Computed values

w-AlN, B_Al center, N↑ − N↓ equivalent to 1 μB at q = +1 and 0 μB at q = 0 by DD-r²SCAN → E(1+/0) - E_VBM 1.20 eV, E_CBM - E(1+/0) 5.44 eV